Calculated properties

Crystal & Symmetry & System & Theory & Remark & Result \\
\hline
Y3NiAlS7 & P63 & - & HSE06 & - & calculated largest E$_g$ near the Fermi energy 2.544 eV; calculated occupied-unoccupied gap 2.544 eV; maximum spin magnetic moment on a single atom 1.484 Bohr magnetons \\
lead disulfide & Pa$\bar{3}$ & (001) facet, 10.3 Å thick film & HSE12 & - & EA 2.8 eV \\
Ca3Sn & P63/m & neutral Ca interstitial, 24-atom cell & r2SCAN & - & N(E) within ~0.4 eV of E$_F$ 0.567 states/eV per atom \\
Zr6CuGa2 & P-62m & - & PBEsol & - & N(E) within ~0.4 eV of E$_F$ 1.108 states/eV per atom \\
Ni5Ga6 & Immm & (001) surface, 5.9 Å film & PBEsol & - & work function Φ 4.8 eV \\
ordered PbS$_{0.5}$Te$_{0.5}$ & P1 & - & HSE06 & - & calculated largest E$_g$ near the Fermi energy 0.920 eV; calculated occupied-unoccupied gap 0.920 eV \\
Bi4S2TeSeCl4 & Cm & - & MS-PBEl & doubtful: it includes the strain energy of another functional's geometry & excess enthalpy over a mechanical mixture of P3m1 Bi$_2$STeCl$_2$ and P3m1 Bi$_2$SSeCl$_2$ 0.195 meV/atom \\
trilithium arsenide & P6$_3$/mmc & (0001) facet, 3.9 Å thick film & r2SCAN & - & surface energy 0.5 J/m2 \\